Simulation summary

orthorhombic SiC (010) (Amm2, No. 38), 9.4 Å thick by r2SCAN+rVV10 => surface energy per unit area 2.76 J m⁻² [experiment: SiC (phase not stated): mean surface energy = 2.8 J/m² (ceramic)]
rhombohedral Ti3W3Al2 (10-10) (R32, No. 155), 10.2 Å thick by optB88-vdW (remark: doubtful: it includes the strain energy of another functional's geometry) => surface energy per unit area 2.31 J m⁻²
rhombohedral BaMgCu2 (11-20) (R-3m, No. 166), 4.5 Å thick by r2SCAN+SOC => surface energy per unit area 0.67 J m⁻²
orthorhombic Ru3B (110) (Cmcm, No. 63), 5.3 Å thick by hybrid DFT (HSE06) (remark: doubtful: it includes the strain energy of another functional's geometry) => surface energy per unit area 3.64 J m⁻²